DFT results

With r2SCAN+rVV10, we obtain for a shorted capacitor of polar (Pca21) Hf0.5Zr0.5O2 (001) between W(110) electrodes (8 cation planes thick, ordered alloy, bcc W strained to fit the film, single domain, polarization counted from cubic fluorite, with Si in place of all the outermost cations at its top interface, polarized away from the top interface, planes counted from the interface that the polarization points away from) (remark: not checked against measurements; an interface reacted) a layer-averaged cation Bader charge (cation layer 1) of 2.60 e, a layer-averaged cation Bader charge (cation layer 2) of 2.67 e, a layer-averaged cation Bader charge (cation layer 3) of 2.67 e, a layer-averaged cation Bader charge (cation layer 4) of 2.67 e, a layer-averaged cation Bader charge (cation layer 5) of 2.67 e and a layer-averaged cation Bader charge (cation layer 6) of 2.67 e.